DFT results

[r²SCAN+rVV10] Pd-Pt-Ni compound PdPt4Ni3 (I4/mmm): magnetization M = 0.58 μB per atom
[DFT-PBEsol] Ba2BiBr (R-3m): incompressibility = 22 GPa
[vdW-DF-C09] titanium nickel antimonide TiNi2Sb (Fm-3m) (remark: doubtful: it includes the strain energy of another functional's geometry): formation enthalpy = -0.33 eV per atom
[DFT (r2SCAN)] CaCdPH (P6_3mc), ε_biax = +1% in the (0001) plane: electron band mass = 0.47 m0
[BEEF-vdW] RuCo6 (C2/m), +1% biaxial strain in the (100) plane: density of electronic states g(E) within roughly 0.2 eV on either side of the Fermi level = 1.462 states/eV per atom, degree of spin polarisation around E_F = -31.76 %, largest single-site spin moment (m_max) = 1.661 μB
[DFT (r2SCAN)] rhombohedral BiFeO3 (R3c), +2.25% shear strain between [1-100] and [0001]: magnetization M = 0.00 μB per atom [experiment: BiFeO3 (perovskite): saturation moment per atom 0.01 μB (in a saturating field, 5 K, weak ferromagnetism of canted antiferromagnet, epitaxial film, SQUID magnetometry)]
[TASK] CdTaNO2 (P4mm): harmonic mean of the directional hole effective masses = 1.198 m0
[DFT (r2SCAN)] cubic cadmium telluride, strained +4.5% in shear between [001] and [110]: calculated bandgap = 1.03 eV [experiment: unstrained CdTe (cubic, F-43m): band gap 1.45 eV]